| Compound | Symmetry | Functional | Absorption cross section per unit volume of a small sphere in water from 400 to 700 nm [μm²/μm³] | Absorption cross section per unit volume of a small sphere in water from 700 to 1350 nm [μm²/μm³] |
|---|---|---|---|---|
| MgCoAl₅ | P4/mmm, no. 123 | DFT-r2SCAN | 10 | 3.1 |
| HfRhCuGa | F4̄3m, no. 216 | DFT-r2SCAN | 12 | 6.2 |
| CsHgBr₃ | Pm3̄m, no. 221 | r²SCAN+rVV10 | 6.1 | 3.0 |
| LaNi₂AsP | P4/nmm, no. 129 | DFT-r2SCAN | 16 | 7.9 |
| PdZn5 | Cmmm | DFT-r2SCAN | 15 | 3.1 |
| ScNiZn₂ | Cmcm, no. 63 | DFT-r2SCAN | 16 | 5.7 |
| BaPdIn₂Si | I4mm, no. 107 | DFT-r2SCAN | 16 | 7.5 |
| Ti4ZnGaC2 | P-6m2 | DFT-r2SCAN | 14 | 6.7 |
| Sr₂ZnGa₄Ge₃ | P4̄m2, no. 115 | DFT-r2SCAN | 12 | 3.7 |
| NiAu | P4/nmm, no. 129 | DFT-r2SCAN | 21 | 3.1 |
| ordered HfTa₀.₅Nb₀.₅Ge | Immm, no. 71 | DFT-r2SCAN | 13 | 4.9 |
| Hg₂HfCl₅ | P1̄, no. 2 | r²SCAN+rVV10 | 4.8 | 15 |
| DyRhZn | Pnma, no. 62 | DFT-r2SCAN | 14 | 5.2 |
| BaInGa | P4/nmm, no. 129 | DFT-r2SCAN | 13 | 2.8 |
| Fe₇Zn | I4/mmm, no. 139 | DFT-r2SCAN | 16 | 5.4 |
| La₂AlGe₃ | Imm2, no. 44 | DFT-r2SCAN | 16 | 5.9 |
| BaInSb | Pnma, no. 62 | r²SCAN+rVV10 | 12 | 4.0 |
| Mg₃RhIr₂Sn₃ | P6̄2m, no. 189 | DFT-r2SCAN | 21 | 5.5 |
| YAu₈Ga₂ | C2/m, no. 12 | DFT-r2SCAN | 18 | 3.4 |
| Ca2Pt3AgZn4 | P-4m2 | DFT-r2SCAN | 23 | 4.8 |
| La₂Al₁₇ | R3̄m, no. 166 | DFT-r2SCAN | 6.5 | 1.7 |
| BaLa₄Sb₅ | Immm, no. 71 | r²SCAN+rVV10 | 12 | 8.4 |
| Ba3YAl8 | R3m | DFT-r2SCAN | 15 | 4.7 |
| Sm₃Cu₄Ge₄ | Immm, no. 71 | DFT-r2SCAN | 12 | 4.9 |
| Ni₉S₈ | Fm3̄m, no. 225 | DFT-r2SCAN | 30 | 8.6 |
| tau-boride Zr₂Ni₂₁B₆ | - | DFT-r2SCAN | 15 | 5.2 |
| CaSc₃Se₄ | Cmmm, no. 65 | DFT-r2SCAN | 18 | 27 |
| Ga₇Sn₆ | R3̄m, no. 166 | DFT-r2SCAN | 3.7 | 0.95 |
| Cu₃Au₈Zn₂ | Cmmm, no. 65 | DFT-r2SCAN | 25 | 2.4 |
| Y3Ga4Ge2 | P-62m | DFT-r2SCAN | 11 | 3.3 |
| SrNi₆As₂ | P4/mmm, no. 123 | DFT-r2SCAN | 25 | 5.6 |
| Mg₂Hf₃Zr₂ | Cmmm, no. 65 | DFT-r2SCAN | 17 | 3.9 |